DFT results

Q: What does SevenNet-l3i5 (machine-learned potential) give for Zn5Au6Mg (001) (space group #71) (13.1 Å thick layer)?
A: The surface energy per unit area is 0.7 J m-2.

Q: What does r²SCAN give for the (010) surface of Sc5SbSe4 (space group Immm) (9.7 Å film)?
A: The surface energy per unit area is 0.9 J m-2.

Task: estimate the rev-vdW-DF2 result for Au2ScYGe2 (11-20) (space group #156) (8.7 Å thick layer) (remark: doubtful: it includes the strain energy of another functional's geometry).
Answer: surface energy per unit area 1.4 J m-2

Q: What does LDA give for the (110) surface of Tl4ZrTe4 (space group C2/m) (12.1 Å film) (remark: doubtful: it includes the strain energy of another functional's geometry)?
A: The surface energy per unit area is 0.4 J m-2.

Task: estimate the HSE06 result for NiIr4Y5 (110) (space group #123) (4.7 Å thick layer) (remark: doubtful: it includes the strain energy of another functional's geometry).
Answer: surface energy per unit area 1.2 J m-2

Task: estimate the PBEsol result for PdSrSb (100) (space group #109) (11.2 Å thick layer).
Answer: surface energy per unit area 0.9 J m-2

Q: What does PBEsol give for TbCsS2 (11-20) (space group #166) (8.1 Å thick layer)?
A: The surface energy per unit area is 0.6 J m-2.

Task: estimate the HSE06 result for Nb5C2 (001) (space group #15) (13.6 Å thick layer) (remark: doubtful: it includes the strain energy of another functional's geometry).
Answer: surface energy per unit area 2.6 J m-2

Q: What does HSE06 give for the (001) surface of YZr4N4 (space group I4/m) (6.8 Å film) (remark: doubtful: it includes the strain energy of another functional's geometry)?
A: The surface energy per unit area is 1.5 J m-2.

Q: What does SCAN+rVV10 give for CrNa2F4 (010) (space group #14) (4.7 Å thick layer) (remark: doubtful: it includes the strain energy of another functional's geometry)?
A: The surface energy per unit area is 0.4 J m-2.

Q: What does r²SCAN+rVV10 give for Ga2SiSe (110) (space group #122) (8.0 Å thick layer)?
A: The surface energy per unit area is 0.8 J m-2.

Task: estimate the r²SCAN+SOC result for the (100) surface of Mg2LaZn4 (space group I4/mmm) (10.4 Å film).
Answer: surface energy per unit area 1.1 J m-2